Calculated properties

We ran r2SCAN on ScMg₂Sn (P4/mmm, tetragonal) and found that its colour CIELAB (L*) is 77, its colour CIELAB (a*) is -1, its colour CIELAB (b*) is -2 and its colour CIELAB (C*) is 2.
When Tl₃SbBr₆ (P4₂/m, tetragonal) is calculated with r²SCAN shifted to the HSE06 gap with spin–orbit coupling, the calculated onset above band gap is 0.20 eV, the onset of direct absorption at 10 per μm is 2.80 eV, the direct absorption at 589 nm is 0.00 per μm and the efficiency of an ideal solar cell 0.5 μm thick by direct absorption is 11.4 %.
When ordered Ba₀.₅Ca₀.₅Pt₂ (F4̄3m, cubic) is calculated with r2SCAN, the states at the Fermi level per eV per atom of its element (Ba 5d) is 0.67, the states at the Fermi level per eV per atom of its element (Ca 3d) is 0.26 and the states at the Fermi level per eV per atom of its element (Pt 5d) is 0.57.
When Na₃NdY₂S₆ (C2/m, monoclinic) is calculated with r²SCAN shifted to the HSE06 gap (remark: 4f levels left out), the onset of direct absorption at 1 per μm is 3.92 eV, the calculated onset above band gap is 0.72 eV, the onset of direct absorption at 10 per μm is 4.00 eV, the direct absorption at 589 nm is 0.00 per μm and the efficiency of an ideal solar cell 0.5 μm thick by direct absorption is 0.2 %.
When CaY₂Sn₂ (P4/mbm, tetragonal) is calculated with r2SCAN, the states at the Fermi level is 0.39 per eV per atom.
We ran r2SCAN on K₂CdCr₂O₈·2H₂O (P1̄, triclinic) and found that its bulk over shear modulus is 2.14, its longitudinal sound speed is 4.38 km/s, its transverse sound speed is 2.35 km/s, its mean sound speed is 2.62 km/s, its Debye temperature is 333 K and its minimum lattice thermal conductivity is 0.92 W/(m K).
We ran r2SCAN on Y2FeNiAl4 (Amm2) and found that its formation energy is -0.50 eV per atom.
When Cs₂CuNbSe₄ (Fddd, orthorhombic) is calculated with r²SCAN+rVV10, the shear modulus is 6.6 GPa, the Young's modulus is 17.8 GPa, the Poisson ratio is 0.35, the density is 4.65 g/cm³, the hydrostatic bulk modulus is 18.2 GPa and the universal anisotropy index is 11.
We ran r2SCAN on Zr₃AuZn₂ (P4/mmm, tetragonal) and found that its calculated band gap with spin-orbit coupling is 0.00 eV.
We ran r²SCAN+U+rVV10 on Rb₃CaMn₂Cl₉ (P3̄m1, trigonal) and found that its quadrupole coupling size (Mn) is 0.781 MHz and its highest NQR line (Mn) is 0.234 MHz.
We ran r2SCAN on CaPt₂Si₂ (I4/mmm, tetragonal) and found that its electrons per atom (filled shells, Pt 5d) is 9.0, its band centre from the Fermi level (filled shells, Pt 5d) is -4.40 eV, its electrons per atom (filled shells, Si 3p) is 2.9 and its band centre from the Fermi level (filled shells, Si 3p) is -4.28 eV.
We ran r²SCAN+U on Mg₁₄ZnNiO₁₆ (P4/mmm, tetragonal) and found that its gap slope with pressure is 8.4 meV/GPa, its calculated gap slope with log volume is -1.44 eV, its log moment slope with log volume is 0.02 and its hydrostatic bulk modulus is 171 GPa.
We ran r2SCAN on TbMo₆Se₈ (R3̄, rhombohedral) and found that its states at the Fermi level per eV per atom of its element (Tb 5d) is 0.21, its states at the Fermi level per eV per atom of its element (Mo 4d) is 0.83 and its states at the Fermi level per eV per atom of its element (Se 4p) is 0.27.
We ran r²SCAN+rVV10 on Ne (Fm-3m) and found that its electron density of states mass is 0.75 m_e, its effective density of conduction states at 300 K is 1.6e+19 per cm³, its hole mass is 11 m_e, its hole density of states mass is 34 m_e, its effective density of valence states at 300 K is 5.1e+21 per cm³ and its distance to the next valence band is 0.00 eV.
We ran r²SCAN+rVV10 on CaRhBi2 (Cmcm) and found that its colour CIELAB (L*) is 74, its colour CIELAB (a*) is 0.00, its colour CIELAB (b*) is 3 and its colour CIELAB (C*) is 3.
We ran r²SCAN+rVV10 on CdBeTe₂ (Pmn2₁, orthorhombic) and found that its electron mass (along b) is 0.19 m_e, its electron mass (along a) is 0.55 m_e and its electron mass (along c) is 1.3 m_e.
When HfNi₂Zn (Fm3̄m, cubic) is calculated with r2SCAN, the wavelength (dip in reflectance) is 440 nm and the reflectance (dip in reflectance) is 32 %.
We ran r2SCAN on AgCuCdSiSe₄ (I4̄, tetragonal) and found that its elastic constant (C16) is -0.7 GPa.
We ran r2SCAN on Ca₂RhPd (P4/mmm, tetragonal) and found that its absorption of a small sphere in water (400 to 700 nm) is 36 μm²/μm³ and its absorption of a small sphere in water (700 to 1350 nm) is 5.2 μm²/μm³.
We ran r2SCAN on YMg₃P₃ (P6₃/mmc, hexagonal) and found that its formation energy is -1.07 eV per atom.
When Ca₃GeS₄ (Pmm2, orthorhombic) is calculated with HSE06, the calculated least direct gap is 1.63 eV and the calculated band gap with spin-orbit coupling is 1.60 eV.
We ran r2SCAN on ScMgZrIr (F-43m) and found that its interband ε2 (0.5 eV) is 47, its interband ε2 (0.75 eV) is 40, its interband ε2 (1 eV) is 24, its interband ε2 (1.25 eV) is 19, its interband ε2 (1.5 eV) is 17 and its interband ε2 (2 eV) is 13.
When LaPdCuIn (R3m) is calculated with r2SCAN, the nearest neighbours (Cu–In) is 2.70 Å, the nearest neighbours (Pd–In) is 2.76 Å and the nearest neighbours (La–Cu) is 2.91 Å.
We ran r²SCAN+rVV10 on BaAg2BiAs (P4/nmm) and found that its formation energy is -0.55 eV per atom.
We ran r2SCAN on BaPd₄In₆ (P6̄m2, hexagonal) and found that its reflectance (450 nm) is 53 %, its reflectance (550 nm) is 68 %, its reflectance (633 nm) is 71 % and its reflectance (650 nm) is 72 %.
When VW₂Mo₃ (Cmmm, orthorhombic) is calculated with r2SCAN, the interband ε2 (0.5 eV) is 37, the interband ε2 (0.75 eV) is 26, the interband ε2 (1 eV) is 32, the interband ε2 (1.25 eV) is 35, the interband ε2 (1.5 eV) is 34 and the interband ε2 (2 eV) is 26.
We ran r²SCAN+U shifted to the HSE06 gap on Co₂Fe₃Cr(PO₄)₆ (R3, rhombohedral) and found that its calculated onset above band gap is 0.03 eV, its onset of direct absorption at 10 per μm is 0.91 eV, its direct absorption at 589 nm is 4.2 per μm and its efficiency of an ideal solar cell 0.5 μm thick by direct absorption is 27.3 %.
We ran r2SCAN on HfTi2Nb2 (P21/m) and found that its permittivity at 633 nm (ε1) is -8.3 and its permittivity at 633 nm (ε2) is 20.
We ran r2SCAN on CaMg (Pm3̄m, cubic) and found that its plasma frequency is 6.09 eV, its rms Fermi velocity is 7.60 ×10⁵ m/s and its resistivity times mean free path is 10.7 ×10⁻¹⁶ Ω m².
When NbNi₂Zn (P4/mmm, tetragonal) is calculated with r2SCAN (remark: metallic, and in good metals electrons carry most of the heat), the electronic thermal conductivity by Wiedemann Franz at 300 K is 59 W/(m K), the bulk over shear modulus is 2.52, the longitudinal sound speed is 5.66 km/s, the transverse sound speed is 2.88 km/s, the mean sound speed is 3.23 km/s, the Debye temperature is 411 K and the minimum lattice thermal conductivity is 1.2 W/(m K).
We ran r²SCAN+rVV10 on SrLa2YSe4 (P2/m) (remark: metallic, and in good metals electrons carry most of the heat) and found that its bulk over shear modulus is 1.83, its longitudinal sound speed is 4.54 km/s, its transverse sound speed is 2.55 km/s, its mean sound speed is 2.84 km/s, its Debye temperature is 281 K and its minimum lattice thermal conductivity is 0.59 W/(m K).
When Sc3IrPd2 (P4/mmm) is calculated with r2SCAN, the absorption of a small sphere in water (400 to 700 nm) is 26 μm²/μm³ and the absorption of a small sphere in water (700 to 1350 nm) is 6.6 μm²/μm³.